Calculated properties

## Ti₂VIr₂CoAl₂ (I-4, No. 82)
PBEsol results
density of electronic states g(E) within roughly 0.4 eV on either side of the Fermi level: 0.621 states/eV per atom
electron spin polarization in an energy window around E_F: -30.46 %
maximum spin magnetic moment on a single atom: 1.503 Bohr magnetons
relative energy taking the P-4m2 atomic ordering with 100% unlike-species pairs as zero: 54.30 meV atom⁻¹

## RuCoNi₂Si₈ (R-3m, No. 166)
r²SCAN+rVV10 results
density of electronic states g(E) within roughly 0.4 eV on either side of the Fermi level: 0.247 states/eV per atom